Computed values

We ran GGA-PBEsol on CdSb₂ [No. 98] (-1.5% (110) biaxial strain) and found that its mean density of states in a window of roughly ±0.2 eV centred on E_F is 0.109 states/eV per atom, its elastic strain energy is 3.590 meV per atom and its average in-plane stress (tensile positive) is -1.296 GPa.